Calculated properties

Q: What does HSE06 give for hexagonal NbCo$_3$B$_2$ [P6/mmm]?
A: The volume is 10 Å³ per atom.

Q: What does PBEsol give for tetragonal Ru$_3$CoAl$_4$ [I4/mmm] (biaxial ε$_∥$ = +0.5%, (110) plane)?
A: The density of states within about 0.2 eV of the Fermi level is 0.667 states/eV per atom, the energy relative to the unstrained cell is 0.658 meV/atom and the mean in-plane stress, positive in tension is 1.793 GPa.

Task: estimate the LDA result for tetragonal SrTiO$_3$ [I4/mcm] (ε$_{biax}$ = -3% in the (001) plane, all other strains zero).
Answer: energy relative to the unstrained cell 31.46 meV/atom and mean in-plane stress, positive in tension -15.63 GPa

Task: estimate the HSE06 result for ZnIn4P4Se [R3m] (+1.6% biaxial strain in the (0001) plane).
Answer: strain normal to the (0001) plane -0.875 %

Task: estimate the MS2 result for trigonal Zn$_3$Se$_2$Te [P3m1] (remark: doubtful: it includes the strain energy of another functional's geometry).
Answer: energy of formation -0.5 eV per atom

Task: estimate the MVS result for S [P41212] (at 4 GPa) (remark: doubtful).
Answer: density of states within about 0.2 eV of the Fermi level 0.436 states/eV per atom

Task: estimate the MGGAC result for orthorhombic FeNi$_3$Ag [Cmcm].
Answer: density of states within about 0.2 eV of the Fermi level 0.590 states/eV per atom, spin polarisation near the Fermi level -49.85 % and largest spin moment on one atom 3.237 μB

Task: estimate the PBEsol result for monoclinic Cu$_2$CdSiS$_2$Se$_2$ [C2].
Answer: mean electron mass 0.11 electron masses

Q: What does SevenNet-l3i5 (machine-learned potential) give for orthorhombic CoNi$_6$Cu$_5$ [Immm]?
A: The volume is 11 Å³ per atom.

Task: estimate the HSE06 result for L12 TiPt$_3$ (-3% [110] uniaxial strain).
Answer: theoretical band gap 0.0 eV

Q: What does r2SCAN give for enargite-type Cu$_3$PSe$_4$?
A: The energy of formation is -0.2 eV per atom.

Q: What does BLYP give for orthorhombic Pb$_5$Sn$_2$Se$_7$ [Immm] (Immm-type order, 29% pairs of dissimilar atoms) (remark: doubtful: it includes the strain energy of another functional's geometry)?
A: The energy relative to the Immm order with 43% unlike pairs is -0.132 meV/atom.